Computed values

compound, symmetry, method, result
Ba2YFe3O8, P4/mmm, r2SCAN+U, hole mass (in the ab plane) 0.46 m_e
CsCrI3, Pbcn, r2SCAN+U+rVV10, hole mass (along a) 2.1 m_e; hole mass (along b) 3.3 m_e; hole mass (along c) 20 m_e
ZnMnGa4Se8, P-4, r2SCAN+rVV10, hole mass (in the ab plane) 1.9 m_e; hole mass (along c) 2.0 m_e
Bi₂₄O₃₃(AsO₄)₂, P222, DFT (r2SCAN), hole mass (along b) 0.61 m_e; hole mass (along a) 6.0 m_e
Tb2Co(SO4)2(TeO3)2, P-1, r2SCAN+U, hole mass (at 6° from a) 6.5 m_e; hole mass (at 17° from [11−1]) 14 m_e
(H3O)I·2H2O, Cc, r2SCAN+rVV10, hole mass (along c) 1.1 m_e; hole mass (along b) 1.2 m_e
CsSm(SeO₃)₂, C2/c, DFT (r2SCAN), hole mass (at 3° from a) 1.6 m_e; hole mass (along b) 5.6 m_e; hole mass (at 3° from the normal to the ab plane) 23 m_e
Ba₂ZnTeO₆, R3̄m, DFT (r2SCAN), hole mass (in the ab plane) 2.1 m_e; hole mass (along c) 3.0 m_e
Cs2Hg2PdCl8, C2/m, r2SCAN+rVV10, hole mass (at 3° from c) 6.7 m_e; hole mass (along b) 12 m_e; hole mass (at 3° from the normal to the bc plane) 24 m_e
BiTiAsO₅, P1̄, r2SCAN+rVV10, hole mass (at 19° from the normal to the ab plane) 1.0 m_e; hole mass (at 13° from [111]) 2.9 m_e; hole mass (at 19° from the normal to the bc plane) 5.8 m_e
LaCO, C2/m, DFT (r2SCAN), hole mass (at 26° from c) 0.83 m_e; hole mass (at 26° from the normal to the bc plane) 5.2 m_e; hole mass (along b) 9.5 m_e
Na₅CoF₈, Cmmm, r2SCAN+U, hole mass (along c) 20 m_e; hole mass (along a) 26 m_e
Ac2MgGeO6, P4/mmm, DFT (r2SCAN), hole mass (in the ab plane) 0.80 m_e; hole mass (along c) 3.2 m_e
KHfS₂F, P2₁/m, DFT (r2SCAN), hole mass (along b) 0.20 m_e; hole mass (along c) 7.2 m_e
AgP15, P-1, r2SCAN+rVV10, hole mass (at 44° from the normal to the bc plane) 0.45 m_e; hole mass (at 40° from the normal to the ac plane) 0.79 m_e; hole mass (at 44° from a) 7.5 m_e
LaBiCu₂O₂Te₂, P4mm, DFT (r2SCAN), hole mass (in the ab plane) 0.42 m_e; hole mass (along c) 7.2 m_e
K3Mg(CO3)(PO4), Pmmn, DFT (r2SCAN), hole mass (along a) 4.8 m_e; hole mass (along c) 6.9 m_e; hole mass (along b) 20 m_e
K₃Cr(AsO₄)₂, P3̄m1, r2SCAN+U, hole mass (in the ab plane) 3.2 m_e
Li₂ErTmS₄, P2/m, DFT (r2SCAN), hole mass (normal to the bc plane) 0.45 m_e; hole mass (along b) 2.1 m_e; hole mass (along c) 2.1 m_e
GaAlN₂, Pmc2₁, DFT (r2SCAN), hole mass (along c) 1.3 m_e; hole mass (along a) 1.8 m_e; hole mass (along b) 2.7 m_e
MgCr₃O(PO₄)₃, P2₁/m, r2SCAN+U, hole mass (along b) 3.1 m_e
Fe₂Ti₃W(PO₄)₆, P1, r2SCAN+U, hole mass (at 20° from c) 37 m_e
LiEuSiO4, P21/c, DFT (r2SCAN), hole mass (at 8° from c) 14 m_e; hole mass (along b) 34 m_e; hole mass (at 8° from the normal to the bc plane) 42 m_e
MgMnHfS₄, Imma, DFT (r2SCAN), hole mass (along a) 0.68 m_e; hole mass (along b) 1.2 m_e; hole mass (along c) 3.5 m_e
K3NaAg2Sb2, Pm, r2SCAN+rVV10, hole mass (at 7° from c) 1.1 m_e; hole mass (along b) 1.6 m_e; hole mass (at 7° from the normal to the bc plane) 2.8 m_e
Sr₃NiInO₆, P2₁/c, r2SCAN+U, hole mass (along b) 4.6 m_e; hole mass (at 3° from the normal to the bc plane) 5.5 m_e; hole mass (at 3° from c) 8.3 m_e
Sr₂TeAt₂, P3̄m1, r2SCAN+rVV10, hole mass (in the ab plane) 1.2 m_e; hole mass (along c) 0.50 m_e
RbFeCl₄ (rubidium tetrachloroferrate(III)), Pnma, r2SCAN+U+rVV10, hole mass (along b) 0.82 m_e; hole mass (along a) 8.6 m_e
Mn₃Sc₃S₈, C2/m, DFT (r2SCAN), hole mass (along a) 1.2 m_e; hole mass (along b) 3.9 m_e; hole mass (normal to the ab plane) 17 m_e
K₂GaAlF₆, R3̄, DFT (r2SCAN), hole mass (in the ab plane) 5.6 m_e; hole mass (along c) 7.4 m_e
CsCdAsO₄, P2₁/m, DFT (r2SCAN), hole mass (along a) 7.2 m_e; hole mass (along b) 11 m_e; hole mass (normal to the ab plane) 30 m_e
K₃WOS₃Cl, Pca2₁, r2SCAN+rVV10, hole mass (along b) 2.1 m_e; hole mass (along c) 5.1 m_e; hole mass (along a) 5.9 m_e